Computed values

SnGeSiO6 (P2) by DFT-LDA → calculated band gap 2.84 eV
Hf2N2O (Cmc2_1) by r2SCAN meta-GGA → calculated band gap 3.75 eV
PVO4 (Cmmm) by r2SCAN meta-GGA → calculated band gap 0.53 eV
TlAg3Se2 (C2/m), -0.8% biaxial strain parallel to (001) by HSE06@PBE → calculated band gap 1.01 eV
AgLiTa2O6 (R3) by RPBE → calculated band gap 2.31 eV
K2Sn2H5Br (P4/mmm), at p = 1 GPa by r²SCAN+rVV10 → calculated band gap 0.00 eV
cubic perovskite LaAlO3, -2.4% biaxial strain parallel to (111) by rSCAN → calculated band gap 4.04 eV; vs experiment: unstrained LaAlO3 (amorphous): band gap 5.6 eV
SnSiC2 (P-4m2), +1.6% uniaxial strain along [100] by WC → calculated band gap 1.07 eV
ordered Sn0.125Si0.875 (R3), in the GeSi7 lattice by DFT-LDA → calculated band gap 0.00 eV
TiGe3 (Pm-3n) by GGA-PBE → calculated band gap 0.00 eV
Mg3B2Se6 (Pnnm) by HSE06@PBE → calculated band gap 2.24 eV
TiAl3 (I4/mmm), in the VAl3 lattice by GGA-PBEsol → calculated band gap 0.00 eV; vs experiment: unstrained TiAl3 (phase not stated): band gap 0 eV (metallic, no gap)